{"formula": "NiMn2Cr", "sg": "Fm-3m, #225", "xc": "PBEsol+DMFT", "highest long-lived on-site d-electron moment in the paramagnetic (PM) phase [Bohr magnetons]": 1.832, "instantaneous d-shell moment (maximum over sites) [Bohr magnetons]": 2.653}